First-principles data

crystal, space group, case, theory, remark, result, expt.
CsCl-type PdMn, -, "(110) surface plane, 17.4 Å film", LDA (VWN), not the ground state, theoretical energy gap 0.00 eV, "bulk PdMn (P4/mmm): band gap = 0 eV (metallic, no gap)"
trigonal Si2GeSn, No. 156, "(11-20) surface plane, 4.1 Å film, hydrogen-capped", PBEsol, -, theoretical E_g^dir 2.975 eV, -
orthorhombic ReMoS2Te2, No. 44, "neutral vacant Te site (next to 1 Mo and 2 Re), 24-atom cell, from the pure elements", PBEsol, -, defect formation enthalpy ΔH_f 2.39 eV, -
tetragonal CuZrSiAs, No. 129, "(100) surface plane, 7.3 Å film", WC, doubtful: it includes the strain energy of another functional's geometry, surface formation energy 1.90 J/m^2, -
monoclinic ScLuSi2O7, No. 5, "Cd incorporated on the Sc sublattice, 1 in 4", PBE, -, ΔE_sub 8.04 eV, -
monoclinic ruthenium cobalt silicide (RuCoSi2), No. 4, "(001) surface plane, 9.1 Å film", LDA, -, electronic density of states near the Fermi level (within about 0.2 eV) 0.476 states/eV per atom, -
monoclinic intermetallic PtNi6, No. 12, "(100) surface plane, 15.0 Å film", PBEsol, -, electronic density of states near the Fermi level (within about 0.2 eV) 1.672 states/eV per atom; spin polarization around the Fermi energy -74.35 %; maximum local spin moment 0.739 μB, -
Cu4SO, P-43m, -, PBE, -, "maximum zone-centre vibrational frequency of the computational cell 562.9 1/cm; ν (Hill average) 0.475; longitudinal wave velocity of the polycrystalline aggregate 4.228 km s⁻¹; speed of sound (shear waves, polycrystal) 0.920 km s⁻¹; Debye temperature from elastic constants 123.3 K", -
cubic intermetallic NbCd3, No. 221, "(111) surface plane, 12.2 Å film", r²SCAN, -, work function Φ 4.13 eV, -
trigonal titanium tungsten carbide (TiWC), No. 156, "(11-20) surface plane, 4.5 Å film", PBE, -, electronic density of states near the Fermi level (within about 0.2 eV) 0.752 states/eV per atom, -
Ti3O2, R-3c, -, MACE-MPA-0 (machine-learned potential), -, formation energy per atom -2.18 eV per atom, -
tantalum tungsten silicide (TaWSi4), -, "(010) thin film, about 8 Å thick ({001} on the underlying tetragonal axes), with Al for the outermost Si", PBEsol, -, work function Φ 3.29 eV, -
hexagonal calcium indium phosphide (CaIn2P2), No. 194, "(11-20) surface plane, 8.0 Å film", SevenNet-0+D3(BJ) (machine-learned potential), -, surface formation energy 0.90 J/m^2, -
alpha-GeSe, No. 62, "two-dimensional crystal, 2 layers", rev-vdW-DF2, -, mean nearest-neighbor separation 2.552 Å; height difference Δz between the highest and lowest atoms 8.120 Å; average spacing between adjacent layers 5.543 Å, -
hexagonal hafnium molybdenum tungsten nitride (Hf3Mo2WN6), No. 189, -, MACE-MPA-0 (machine-learned potential), doubtful: it relaxed to a cell whose proportions differ from the given one's by over 8%, maximum zone-centre vibrational frequency of the computational cell 477.8 1/cm, -
monoclinic ZnGeN2, No. 14, "(010) surface plane, 9.6 Å film", PBEsol, -, surface formation energy 1.41 J/m^2, -
hexagonal titanium gallium arsenide (Ti2GaAs3), No. 187, "Cd incorporated on the Ga sublattice, 1 in 4", PBEsol, doubtful: it includes the strain energy of another functional's geometry, ΔE_sub -0.37 eV, -
Mo, -, "(111) surface plane, 4.5 Å film", SCAN, doubtful, electronic density of states near the Fermi level (within about 0.2 eV) 0.599 states/eV per atom, -
hexagonal Ti3Si3N8, No. 174, -, PBEsol, -, a 8.022 Å; lattice constant c 3.031 Å, -
tetragonal LaSi2TaO8, No. 119, "(100) surface plane, 6.9 Å film", PBEsol, -, electron affinity χ 4.00 eV, -
Zr2TiN3, P-3m1, "neutral N vacancy (next to 6 Zr), 24-atom cell", PBEsol, -, electronic density of states near the Fermi level (within about 0.4 eV) 0.390 states/eV per atom, -
rhombohedral sodium lanthanum telluride (NaLaTe2), No. 166, "(10-10) surface plane, 4.0 Å film", HSE06@PBE, -, theoretical energy gap 1.69 eV, -
tetragonal Bi2GdO4I, No. 123, "Y incorporated on the Gd sublattice, 1 in 4", PET-OMat-S (machine-learned potential), -, ΔE_sub -0.17 eV, -
monoclinic SnSi5N8, No. 6, "neutral vacant N site (site 4 of 8), 28-atom cell, from the pure elements", PBEsol+D3(BJ), doubtful: it includes the strain energy of another functional's geometry, defect formation enthalpy ΔH_f 3.19 eV, -